DFT-HSE06 gives In on Hf's site next to S on O's site in monoclinic HfO2 (space group P21/c) (remark: a level of In_Hf–S_O may be missing; shallow levels aren't counted) a most negative stable charge state of -1 e.
DFT-HSE06 predicts that interstitial O in alpha-Al2O3 (space group R-3c) (remark: shallow levels aren't counted) has a most negative stable charge state of -2 e.